clean Si(001)-2×1, band of the symmetric Si-H stretch of SiH3 bonded to Ge (one mode per cell) at the reacting site after the step SiH4(g) → SiH3* + H* (at neighbouring atoms of two dimers in one row (bare Si and bare Ge)), 2.4 nm² cell by DFT (PBEsol) (remark: not checked against measurements; the product may have lower forms) => out-of-plane IR intensity per cell 18 km/mol